First-principles data

amorphous indium zinc oxide with an atomic In:Zn ratio of 1:3, nearest metal to an H on metal at interstitial H (charge -1) by r2SCAN ΔSCF (remark: not checked against measurements; a learned potential made the glass; some sites include a lasting rearrangement of the glass; most sites probably have a lower form) → 1-standard-deviation spread of the Zn 2p XPS chemical shift over the 15 sites at which that atom is zinc 0.20 eV
amorphous multicomponent oxide with In, Ga and Zn cations in a mole ratio of 3:1:2, nearest metal to an H on metal at an O vacancy holding one H (charge +1) by LAK ΔSCF on r2SCAN geometries (remark: not checked against measurements; a learned potential made the glass; some sites include a lasting rearrangement of the glass) → 1-standard-deviation spread of the Zn 2p XPS chemical shift over the 8 sites at which that atom is zinc 0.19 eV
amorphous multicomponent oxide with In, Ga and Zn cations in a mole ratio of 5:1:6, metal atom (of those within 4 Å) whose 1s level changes most at an O vacancy (charge +2) by r2SCAN ΔSCF (remark: not checked against measurements; a learned potential made the glass; some sites include a lasting rearrangement of the glass) → 1-standard-deviation spread of the Zn 2p XPS chemical shift over the 8 sites at which that atom is zinc 0.39 eV